{"compound": "brookite TiO2 with 2 Al for Ti and 2 Cl for O in 8 formula units", "system": "lowest-energy configuration found, zero stress", "method": "r2SCAN+rVV10", "remark": "this method missed its lab check; these methods wrongly put other TiO2 phases below rutile; the brookite cell's phonons weren't tested", "energy relative to rutile [meV per formula unit]": -49.4}
{"compound": "baddeleyite-type TiO2 with 3 Hf for Ti in 8 formula units", "system": "one quasi-random cell, stress-free", "method": "HSE06 on r2SCAN+rVV10 geometries", "remark": "not checked against measurements; these methods wrongly put other TiO2 phases below rutile; the baddeleyite-type cell's phonons weren't tested", "energy relative to rutile [meV per formula unit]": 58.6}
{"compound": "TiO₂:W (anatase, 2 W in place of Ti plus 1 vacant Ti site per 8 f.u.)", "system": "lowest-energy configuration found, zero stress", "method": "r2SCAN+rVV10", "remark": "this method missed its lab check; these methods wrongly put other TiO2 phases below rutile", "energy relative to rutile [meV per formula unit]": 49.6}
{"compound": "α-PbO₂-type TiO₂ with 2 Y and 1 Mo both substituting for Ti per 8 formula units", "system": "lowest-energy configuration found, zero stress", "method": "DFT-PBEsol", "remark": "the same calculation in r2SCAN+rVV10 missed its lab check; the α-PbO2-type cell is partly reconstructed; these methods wrongly put other TiO2 phases below rutile; the α-PbO2-type cell's phonons weren't tested", "energy relative to rutile [meV per formula unit]": -175.8}
{"compound": "α-PbO₂-type TiO₂ with 1 Zn and 1 W both substituting for Ti per 8 formula units", "system": "lowest-energy configuration found, zero stress", "method": "HSE06 on r2SCAN+rVV10 geometries", "remark": "the same calculation in r2SCAN+rVV10 missed its lab check; these methods wrongly put other TiO2 phases below rutile; the α-PbO2-type cell's phonons weren't tested", "energy relative to rutile [meV per formula unit]": -13.5}
{"compound": "α-PbO2-type TiO2 with 2 N for O and 1 O vacancy in 16 formula units", "system": "lowest-energy configuration found, zero stress", "method": "r2SCAN+rVV10", "remark": "this method missed its lab check; these methods wrongly put other TiO2 phases below rutile; the α-PbO2-type cell's phonons weren't tested", "energy relative to rutile [meV per formula unit]": -6.5}
{"compound": "α-PbO₂-structured TiO₂ with 2 Ti replaced by Y and 2 O replaced by Cl in a cell of 8 formula units", "system": "lowest-energy configuration found, zero stress", "method": "r2SCAN+rVV10", "remark": "this method missed its lab check; the α-PbO2-type cell is probably only metastable; the α-PbO2-type cell is partly reconstructed; these methods wrongly put other TiO2 phases below rutile; the α-PbO2-type cell's phonons weren't tested", "energy relative to rutile [meV per formula unit]": -77.8}
{"compound": "Y/V co-substituted anatase TiO₂ with 1 Y and 1 V on the Ti sublattice per 8 f.u.", "system": "lowest-energy configuration found, zero stress", "method": "DFT-PBEsol", "remark": "the same calculation in r2SCAN+rVV10 missed its lab check; functionals give different forms of the rutile cell; these methods wrongly put other TiO2 phases below rutile", "energy relative to rutile [meV per formula unit]": -59.6}
{"compound": "α-PbO2-type TiO2 with 1 Gd for Ti and 1 Ta for Ti in 8 formula units", "system": "lowest arrangement found, stress-free", "method": "DFT-PBEsol", "remark": "the same calculation in r2SCAN+rVV10 missed its lab check; the α-PbO2-type cell is partly reconstructed; these methods wrongly put other TiO2 phases below rutile; the α-PbO2-type cell's phonons weren't tested", "energy relative to rutile [meV per formula unit]": -103.8}
{"compound": "α-PbO₂-type TiO₂ with 1 Sr and 2 Ta both substituting for Ti per 8 formula units", "system": "lowest-energy configuration found, zero stress", "method": "HSE06 on r2SCAN+rVV10 geometries", "remark": "the same calculation in r2SCAN+rVV10 missed its lab check; the α-PbO2-type cell is partly reconstructed; these methods wrongly put other TiO2 phases below rutile; the α-PbO2-type cell's phonons weren't tested", "energy relative to rutile [meV per formula unit]": -53.2}
{"compound": "α-PbO₂-type polymorph of TiO₂ with 5 substitutional Hf (Ti site) per 8 TiO₂ units", "system": "a single unstressed quasi-random cell", "method": "DFT-PBEsol", "remark": "the same calculation in r2SCAN+rVV10 missed its lab check; these methods wrongly put other TiO2 phases below rutile; the α-PbO2-type cell's phonons weren't tested", "energy relative to rutile [meV per formula unit]": -36.8}
{"compound": "α-PbO2-type TiO2 with 1 Ce for Ti in 8 formula units", "system": "stress-free", "method": "HSE06 on r2SCAN+rVV10 geometries", "remark": "the same calculation in r2SCAN+rVV10 missed its lab check; the α-PbO2-type cell is partly reconstructed; these methods wrongly put other TiO2 phases below rutile; the α-PbO2-type cell's phonons weren't tested", "energy relative to rutile [meV per formula unit]": -48.0}
{"compound": "brookite-type TiO₂ with 2 In on the Ti sublattice and 1 vacancy on the O sublattice per 8 formula units", "system": "lowest-energy configuration found, zero stress", "method": "DFT (LDA)", "remark": "the same calculation in r2SCAN+rVV10 missed its lab check; these methods wrongly put other TiO2 phases below rutile; the brookite cell's phonons weren't tested", "energy relative to rutile [meV per formula unit]": 40.0}
{"compound": "La/V co-substituted anatase TiO₂ with 1 La and 1 V on the Ti sublattice per 8 f.u.", "system": "lowest-energy configuration found, zero stress", "method": "r2SCAN+rVV10", "remark": "this method missed its lab check; the rutile cell is partly reconstructed; these methods wrongly put other TiO2 phases below rutile", "energy relative to rutile [meV per formula unit]": -36.8}
{"compound": "α-PbO2-type TiO2 with 1 Y for Ti and 1 Cl for O in 8 formula units", "system": "lowest arrangement found, stress-free", "method": "HSE06 on r2SCAN+rVV10 geometries", "remark": "the same calculation in r2SCAN+rVV10 missed its lab check; the α-PbO2-type cell is partly reconstructed; functionals give different forms of the α-PbO2-type cell; these methods wrongly put other TiO2 phases below rutile; the α-PbO2-type cell's phonons weren't tested", "energy relative to rutile [meV per formula unit]": 54.5}
{"compound": "Gd-doped anatase TiO₂ with 2 Gd substituting for Ti and 1 oxygen vacancy per 12 formula units", "system": "lowest-energy configuration found, zero stress", "method": "DFT (LDA)", "remark": "the same calculation in r2SCAN+rVV10 missed its lab check; the rutile cell is partly reconstructed; the rutile cell can't hold a distortion that may lower it; the anatase cell is partly reconstructed; these methods wrongly put other TiO2 phases below rutile", "energy relative to rutile [meV per formula unit]": -81.4}